Simulation summary

PBE+D3(BJ) gives a sheet of 2H-PbI2 [P-3m1] (4 layers) a mean distance to the closest neighbouring atom of 3.241 Å, a vertical distance between the top and bottom atoms of 24.74 Å and a mean interlayer distance of 6.981 Å.

PBE+D3(BJ) predicts that an atomically thin sheet of SnPt₂Se₆ [C2/m, No. 12] (2 layers) has an ionization energy of 5.12 eV.

MACE-MPA-0+D3(BJ) (machine-learned potential) predicts that a sheet of tetragonal AgI [P4/nmm] (2 layers) has an energy of cleavage of 0.26 J/m^2.

HSE06@PBE predicts that the BaSrO₂ (112̄0) surface [R3̄m, No. 166] (9.6 Å film) has a calculated electronic band gap of 2.79 eV.

HSEsol predicts that Nb₂VSnO₈ [Imm2, No. 44] has a magnetic moment of 0.24 Bohr magnetons per atom.

r2SCAN+D3(BJ) predicts that SnGeSe2S2 [P2/m] (remark: doubtful: it includes the strain energy of another functional's geometry) has a formation energy of -0.37 eV atom⁻¹.

PBE predicts that ScAlO₃ [R3̄, No. 148] has a minimum optical phonon frequency ω_min at the Γ point (imaginary modes negative) of 223.6 cm^-1, an average high-frequency dielectric constant of 4.153, a n_avg (long-wavelength limit, mean over directions) of 2.038 and a signed birefringence (nε − nω) of -0.057.

PBE predicts that YNbO₄ [P2/c, No. 13] has an electron effective mass of 1.87 mₑ.